First-principles data

Formula  Functional  Remark  Thermochemical reaction threshold ΔE(0 K) [eV]
gas-phase dissociative electron attachment e⁻ + MoO2Cl2(NHMe2) → MoO2Cl(NHMe2)⁻ + Cl  r2SCAN-D4//ωB97X-D3(BJ)  not checked against measurements  2.58
electron-impact ion-pair formation from gas-phase Ni(CO)3 producing Ni(CO)2⁻ and CO⁺  PBE0-D3(BJ)//ωB97X-D3(BJ)  not checked against measurements; the double hybrid and the other functionals disagree  14.76
the gas-phase dissociative electron attachment e⁻ + W(CF3)F5 → WF5⁻ + CF3  ωB97M-V//ωB97X-D3(BJ)  not checked against measurements  -0.65
gas-phase DI process e⁻ + SiH2(OH)2 → 2e⁻ + SiH2(OH)⁺ + OH  ωB97M-V//ωB97X-D3(BJ)  not checked against measurements  12.79
gas-phase dissociative ionization e⁻ + ZrCp(NH2) → ZrCp⁺ + NH2 + 2 e⁻  r2SCAN-D4//ωB97X-D3(BJ)  not checked against measurements  9.71
gas-phase dissociative ionization e⁻ + Fe(allyl)2 → Fe(allyl)⁺ + allyl + 2 e⁻  ωB97M-V//ωB97X-D3(BJ)  not checked against measurements; a ground state's spin is unsure; spin-contaminated  9.62
the gas-phase dissociative ionization e⁻ + AlBr3(NHMe2) → AlBr3 + HNMe2⁺ + 2 e⁻  r2SCAN-D4//ωB97X-D3(BJ)  not checked against measurements  9.74
dissociative attachment process e + BClI → I + BCl⁻ in the gas phase  CCSD(T)//ωB97X-D3(BJ)  not checked against measurements  1.82
gas-phase dissociative electron attachment e⁻ + InH2(NMe2) → InH(NMe2)⁻ + H  ωB97M-V//ωB97X-D3(BJ)  not checked against measurements  1.43
the gas-phase dissociative ionization e⁻ + AlH(OiPr) → AlH + OiPr⁺ (rearranged) + 2 e⁻  ωB97M-V//ωB97X-D3(BJ)  not checked against measurements  8.87
the gas-phase ion-pair formation e⁻ + RhF2(OH) → RhF(OH)⁺ + F⁻ + e⁻  PBE0-D3(BJ)//ωB97X-D3(BJ)  not checked against measurements  9.56
the gas-phase dissociative ionization e⁻ + BH(NHMe)2 → BH(NHMe)⁺ + NHMe + 2 e⁻  PBE0-D3(BJ)//ωB97X-D3(BJ)  not checked against measurements  11.85